DFT results

Task: estimate the HSE06-D3(BJ) on r2SCAN+rVV10 geometries result for a bilayer of α-In2Se3-type Al2Se3 (fourfold side up) on α-In2Se3-type Al2Se3 (fourfold side down) midway between AbBcA BcAaB and AbBcA CaBbC stacking (sites lettered from the bottom, anions in capitals) (remark: not checked against measurements; sensitive to the layer spacing, which this method didn't relax).
Answer: energy relative to the AbBcA BcAaB stacking 28.83 meV per unit cell